At the HSE06 hybrid DFT level, K2ZrTiO6 [P2/m] (2 + 2 superlattice) shows a volume of 13 Å³ per atom.